First-principles data

According to r2SCAN meta-GGA, GaZn₂Ca₂ in C2/m has an elastic constant (C11) of 74.8 GPa, an elastic constant (C12) of 31.3 GPa, an elastic constant (C13) of 28.5 GPa, an elastic constant (C22) of 83.4 GPa, an elastic constant (C23) of 25.2 GPa and an elastic constant (C33) of 78.8 GPa.
According to r2SCAN meta-GGA, LaHTe in P-6m2 has an energy of formation of -1.49 eV/atom.
According to r2SCAN meta-GGA, Bi₂CoZr₄ in I4/mcm has an absorption of a small sphere in water (400 to 700 nm) of 13 μm²/μm³ and an absorption of a small sphere in water (700 to 1350 nm) of 4.6 μm²/μm³.
At the r2SCAN meta-GGA level, RhZnSr₂O₆ in P2₁/c shows a field gradient Vzz (Sr) of -3.43 ×10²¹ V/m², a field gradient's asymmetry (Sr) of 0.80, a quadrupole coupling size (Sr) of 25.3 MHz, a highest NQR line (Sr) of 3.99 MHz, a field gradient Vzz (Zn) of 0.30 ×10²¹ V/m² and a field gradient's asymmetry (Zn) of 0.06.